DFT results

According to PBEsol, the gamma-lithium metaaluminate (001) surface (9.4-Å-thick slab) has an E_surf of 1.71 J/m^2.
According to LDA, the rock-salt indium(III) nitride (110) surface (8.3-Å-thick slab) has a workfunction of 4.88 eV.
At the PBEsol level, Li5Al4 (space group P-3m1) shows an average DOS within approximately ±0.4 eV of the Fermi level of 0.164 states/eV per atom.
According to SevenNet-0 (machine-learned potential), substitutional Hg on the In site in 3R-copper indium oxide (on 1 of 7 sublattice sites) has a substitution energy E_sub of 3.38 eV.
At the r2SCAN level, Si4Ge3C (space group #215) (remark: doubtful: it includes the strain energy of another functional's geometry) shows a mixing energy relative to SiGe and SiC in the F-43m structure of 283.9 meV per atom.
At the PBEsol level, GdLi (space group #221) shows a net magnetization of 3.91 μB/atom.
According to PBE, K2ZnS2O6 (space group #166) has an enthalpy of formation of -1.50 eV per atom.
At the PW91 level, the tetragonal tungsten silicide (110) surface (space group #139) (9.1-Å-thick slab) shows a workfunction of 4.37 eV. Experimentally, WSi2 (I4/mmm) has a work function of 4.7 eV (300 K).
According to PBEsol, the alpha-quartz silicon dioxide (0001) surface (9.1-Å-thick slab) has a VBM depth below vacuum of 8.36 eV. Experiment gives SiO2 (amorphous) an ionisation energy of 9.4 eV.
According to PBEsol, the zinc-blende gallium bismide (110) surface (9.0-Å-thick slab) has an E_surf of 0.42 J/m^2.
At the r2SCAN level, high-pressure cubic palladium difluoride (remark: doubtful: a missing or small moment may come from starting with too little spin, or none) shows an average DOS within approximately ±0.4 eV of the Fermi level of 0.683 states/eV per atom.
At the GFN1-xTB (tight binding) level, Y2InGa9N12 (space group P1) shows a highest zone-center phonon frequency of the computed cell of 563.9 1/cm and a mixing energy relative to InGa3N4 and YGa3N4 in the Pm structure of -56.52 meV per atom.